* Bi3AlTe6 (Cmc21): r2SCAN shifted to the HSE06 gap + SOC refractive index for 589 nm light polarised parallel to the a-axis 3.32, index of refraction for b-polarized light (589 nm) 3.49, refractive index n in the crystallographic c direction at λ = 589 nm 3.48
* C12H14Cl4N2O2U (P-1): r2SCAN+rVV10 shifted to the HSE06 gap n (λ = 589 nm, E at 41° to c) 1.62, refractive index at 589 nm for light polarized at 31° to b 1.81, index of refraction at 48° to the a-axis for a wavelength of 589 nm 1.86
* Ba₃GeO₄ (Pmn2₁, No. 31): r2SCAN shifted to the HSE06 gap refractive index for 589 nm light polarised parallel to the a-axis 2.21, index of refraction for b-polarized light (589 nm) 2.02, refractive index n in the crystallographic c direction at λ = 589 nm 2.02
* PrB₂O₄Cl (P-1, No. 2): r2SCAN shifted to the HSE06 gap n (λ = 589 nm, E at 12° to c) 1.78, refractive index at 589 nm for light polarized at 41° to b 1.81, index of refraction at 24° to the a-axis for a wavelength of 589 nm 1.83
* TaRuSrO₆ (P312, No. 149): r2SCAN shifted to the HSE06 gap refractive index for 589 nm light polarised normal to the c axis 2.34, refractive index n in the crystallographic c direction at λ = 589 nm 2.09
* Rb2KCrOF5 (Fmm2): r2SCAN+U shifted to the HSE06 gap refractive index for 589 nm light polarised parallel to the a-axis 1.51, index of refraction for b-polarized light (589 nm) 1.50, refractive index n in the crystallographic c direction at λ = 589 nm 1.67
* Tl₃BS₃ (P2₁/m, No. 11): r2SCAN shifted to the HSE06 gap n (λ = 589 nm, E at 28° to c) 2.77, index of refraction at 35° to the a-axis for a wavelength of 589 nm 3.17, index of refraction for b-polarized light (589 nm) 3.33
* CdAt₂ (P-3m1, No. 164): r2SCAN+rVV10 shifted to the HSE06 gap refractive index for 589 nm light polarised normal to the c axis 2.75, refractive index n in the crystallographic c direction at λ = 589 nm 2.74
* Pr2Mo4O15 (P-1): r2SCAN shifted to the HSE06 gap index of refraction at 26° to the a-axis for a wavelength of 589 nm 2.04, n (λ = 589 nm, E at 40° to c) 2.08, refractive index at 589 nm for light polarized at 46° to b 2.10
* BaCaZnO3 (Cmcm): r2SCAN shifted to the HSE06 gap refractive index for 589 nm light polarised parallel to the a-axis 1.95, index of refraction for b-polarized light (589 nm) 1.93, refractive index n in the crystallographic c direction at λ = 589 nm 1.91
* PdS₂Cl₆ (P-1, No. 2): r2SCAN+rVV10 shifted to the HSE06 gap index of refraction at 11° to the a-axis for a wavelength of 589 nm 1.99, refractive index at 589 nm for light polarized at 13° to b 2.35, n (λ = 589 nm, E at 26° to c) 2.37
* AgYCaTe₃ (Cmcm, No. 63): r2SCAN+rVV10 shifted to the HSE06 gap refractive index for 589 nm light polarised parallel to the a-axis 3.30, index of refraction for b-polarized light (589 nm) 3.46, refractive index n in the crystallographic c direction at λ = 589 nm 3.31
* RbMoCl6 (Cm): r2SCAN+U+rVV10 shifted to the HSE06 gap refractive index at 589 nm for light polarized at 38° to b 2.62, refractive index at 589 nm for light polarized at 54° to b 2.66, n (λ = 589 nm, E at 23° to c) 3.22
* Zn₂CdMgTe₄ (I-42m, No. 121): r2SCAN+rVV10 shifted to the HSE06 gap refractive index for 589 nm light polarised normal to the c axis 2.87, refractive index n in the crystallographic c direction at λ = 589 nm 2.86
* ScCa₂NaTe₄ (P2/m, No. 10): r2SCAN+rVV10 shifted to the HSE06 gap n (λ = 589 nm, E at 41° to c) 2.96, index of refraction for b-polarized light (589 nm) 3.04, index of refraction at 23° to the a-axis for a wavelength of 589 nm 3.38
* Al₂Zn₂S₅ (P2₁, No. 4): r2SCAN shifted to the HSE06 gap n (λ = 589 nm, E at 3° to c) 2.27, refractive index at 589 nm nearly normal to the bc plane 2.28, index of refraction for b-polarized light (589 nm) 2.29